Computed values

[GFN1-xTB (tight binding)] Si5CGe4 [I-4m2]: elastic Debye temperature = 433.6 K
[GGA-PBEsol] Ru2CuAl3 [Cmmm]: elastic Debye temperature = 525.3 K
[GGA-PBEsol] rhombohedral Zr2CO [R3m, rhombohedral]: elastic Debye temperature = 591.8 K
[PET-OMAD-S+D3(BJ) (machine-learned potential)] monoclinic ZnGePAs [Cc, monoclinic]: elastic Debye temperature = 354.5 K
[GGA-PBEsol] rhombohedral Li2NbPO6 [R-3, rhombohedral]: elastic Debye temperature = 890.5 K
[HSE] monoclinic Ni4NbWAl6 [C2/m, monoclinic]: elastic Debye temperature = 477.3 K
[SOGGA] tetragonal Fr2MgH4 [I4/mmm, tetragonal]: elastic Debye temperature = 193.4 K
[GGA-PBEsol] RbMgSb [P4/nmm]: elastic Debye temperature = 195.0 K
[GGA-PBEsol] LuInGa2N4 [I-4]: elastic Debye temperature = 390.4 K
[SevenNet-0 (machine-learned potential)] tetragonal BaSrCa2O4 [P4/mmm, tetragonal]: elastic Debye temperature = 426.4 K
[GGA-PBEsol] tetragonal Mo3Ru [P4/mmm, tetragonal]: elastic Debye temperature = 421.9 K
[r²SCAN] triclinic NaSeO4 [P-1, triclinic]: elastic Debye temperature = 305.5 K
[r²SCAN] Ba2AgAs [R-3m]: elastic Debye temperature = 155.9 K
[GGA-PBEsol] tetragonal Mg2Hg2SeTe3 [P-4m2, tetragonal]: elastic Debye temperature = 153.0 K
[GAM] tetragonal MgPbP2 [I-42d, tetragonal]: elastic Debye temperature = 269.5 K
[GGA-PBEsol] tetragonal BeZnGe2As4 [I-4, tetragonal]: elastic Debye temperature = 358.4 K